| crystal | symmetry | system | theory | remark | result |
|---|---|---|---|---|---|
| Mo2C | Pbcn, #60 | N_i defect, most stable site, N taken from NH3 with release of H2 | PBEsol on rescaled r2SCAN geometries | not checked against measurements; the lowest interstitial has a host atom off its site, which may take a high barrier to reach; in the undisturbed crystal it would dissolve less, bind to vacancies more strongly and perhaps move faster | solution energy without ZPE correction 1.57 eV; energy of dissolution (r2SCAN ZPVE included) 1.15 eV |
| MoC | #187 | Mn-on-C substitution | r2SCAN | not checked against measurements | solution energy of Mn relative to bulk Mn and diamond 4.82 eV |
| NbC | Fm-3m | Rh on C's site | r2SCAN | not checked against measurements | solution energy of Rh relative to bulk Rh and diamond 3.33 eV |
| NiSi2 | Fm-3m | interstitial N, most stable site, N next to 2 Si and 1 Ni, N taken from N2 gas | r2SCAN+rVV10 on rescaled r2SCAN geometries | not checked against measurements | solution energy without ZPE correction 1.45 eV; energy of dissolution (r2SCAN ZPVE included) 1.49 eV |
| Ni3Al | Pm-3m, #221 | I_i defect, most stable site, I taken from HI with release of H2 | RPBE on rescaled r2SCAN geometries | not checked against measurements; run without spin, though r2SCAN would give the crystal moments; the lowest interstitial has a host atom off its site, which may take a high barrier to reach; in the undisturbed crystal it would dissolve less, bind to vacancies much more strongly and perhaps move faster; the small cell strains the interstitial, raising its energy | solution energy without ZPE correction 6.11 eV; energy of dissolution (r2SCAN ZPVE included) 6.14 eV |
| beryllium interstitial in amorphous ZrB2 | - | relaxed from the largest voids, mean over sites | PBEsol on r2SCAN geometries | not checked against measurements; a learned potential made the glass | insertion energy relative to bulk Be -0.47 eV |
| W2C | P-31m, #162 | Nb_W defect, rich limits set by the pure elements or spontaneous vacancies, ignoring other compounds | optB86b-vdW on r2SCAN geometries | not checked against measurements | solution energy of Nb under W-rich conditions, relative to bulk Nb -1.03 eV; solution energy of Nb under C-rich conditions, relative to bulk Nb -1.11 eV |
| Ta4N5 | I4/m, #87 | Mg_Ta defect | RPBE on r2SCAN geometries | not checked against measurements | dissolution energy of Mg with elemental bulk Mg and Ta as reference states 0.15 eV |
| IrSi | Pnma, #62 | Ni_i defect | PBEsol on r2SCAN geometries | not checked against measurements | heat of solution of Ni from bulk nickel 0.70 eV |
| TiAlN2 | I41/amd, #141 | one P atom captured by the N monovacancy, P next to 3 Al and 3 Ti, including the vacancy's formation, P taken from PH3 with release of H2, removed N referred to the pure element | r2SCAN | not checked against measurements | solution energy without ZPE correction 5.46 eV; ZPE-corrected solution energy 5.31 eV |
| IrAl | Pm-3m | Pt on Al's site | RPBE on r2SCAN geometries | not checked against measurements; may not be converged with the cell's size | dissolution energy of Pt with elemental bulk Pt and Al as reference states 2.38 eV |
| gold interstitial in amorphous HfO2 | - | charge +2, Fermi level at mid-gap, mean over cells' lowest sites | DD-PBE0 on r2SCAN geometries | not checked against measurements; a learned potential made the glass; the glass settled further in some cells | solution energy relative to a free Au atom 0.83 eV |
| RuTi | Pm-3m, #221 | In_Ru defect, rich limits set by the pure elements or spontaneous vacancies, ignoring other compounds | r2SCAN | not checked against measurements | solution energy of In under Ru-rich conditions, relative to bulk In 2.30 eV; solution energy of In under Ti-rich conditions, relative to bulk In 0.61 eV |
| niobium interstitial in amorphous TaB2 | - | relaxed from the largest voids, mean over sites | r2SCAN | not checked against measurements; a learned potential made the glass | insertion energy relative to bulk Nb -0.26 eV |
| Ta | Im-3m | Hf on Ta's site | r2SCAN | not checked against measurements | heat of solution of Hf from bulk hafnium 0.45 eV |
| PtAl2 | Fm-3m, #225 | one P atom captured by the Pt monovacancy, P next to 8 Al, including the vacancy's formation, P taken from PH3 with release of H2, removed Pt referred to the pure element | r2SCAN | not checked against measurements | solution energy without ZPE correction 1.24 eV; ZPE-corrected solution energy 1.04 eV |
| NbAl3 | I4/mmm, #139 | Rh_Al defect, the lowest of the inequivalent sites, rich limits set by the pure elements or spontaneous vacancies, ignoring other compounds | optB86b-vdW on r2SCAN geometries | not checked against measurements | solution energy of Rh under Nb-rich conditions, relative to bulk Rh -0.53 eV; solution energy of Rh under Al-rich conditions, relative to bulk Rh 0.03 eV |
| ZrB2 | P6/mmm | Ir on Zr's site | r2SCAN | not checked against measurements; may not be converged with the cell's size | dissolution energy of Ir with elemental bulk Ir and Zr as reference states 5.46 eV |
| TiSi | Pnma, #62 | Ge_Ti defect, rich limits set by the pure elements or spontaneous vacancies, ignoring other compounds | RPBE on r2SCAN geometries | not checked against measurements | solution energy of Ge under Ti-rich conditions, relative to bulk Ge 3.95 eV; solution energy of Ge under Si-rich conditions, relative to bulk Ge 2.47 eV |
| RuSi | Pm-3m, #221 | W_Si defect, rich limits set by the pure elements or spontaneous vacancies, ignoring other compounds | optB86b-vdW on r2SCAN geometries | not checked against measurements; may not be converged with the cell's size | solution energy of W under Ru-rich conditions, relative to bulk W 2.18 eV; solution energy of W under Si-rich conditions, relative to bulk W 2.78 eV |
| WC | P-6m2, #187 | Pt_C defect | RPBE on r2SCAN geometries | not checked against measurements | solution energy of Pt relative to bulk Pt and diamond 7.93 eV |
| an extra Ge atom in amorphous ZrO2 | - | charge +2, Fermi level at mid-gap, mean over cells' lowest sites | r2SCAN+rVV10 on r2SCAN geometries | not checked against measurements; a learned potential made the glass | insertion energy relative to bulk Ge -0.01 eV; solution energy relative to a free Ge atom -4.06 eV |
| an extra Re atom in amorphous Ta4N | - | relaxed from the largest voids, mean over sites | PBEsol on r2SCAN geometries | not checked against measurements; a learned potential made the glass | insertion energy relative to bulk Re -0.09 eV |
| SnO2 (amorphous) | - | one H2O molecule, at one cell's lowest site, centred 1.72 Å from the nearest atom of the undisturbed glass, closest contact H to O 1.38 Å | PBE0-D3(BJ) on r2SCAN+rVV10 geometries | not checked against measurements; a learned potential made the glass; bonds of the glass change; for the intact gas, which may also react with the glass | solution energy E_sol (gas-phase reference, negative = bound) -0.80 eV |